Simulation summary

At the r2SCAN+rVV10 level, orthorhombic Cu3AsS4 shows a density of 4.58 g/cm³, an energy above competing phases of 25 meV/atom and a cohesive energy of 3.76 eV/atom. In the lab, Cu3AsS4 (Pmn21) shows a density of 4.45 g/cm³ (enargite, natural mineral). According to DFT (r2SCAN), the (210) surface of A15 Nb3Al [Pm-3n] has a work function of 4.09 eV.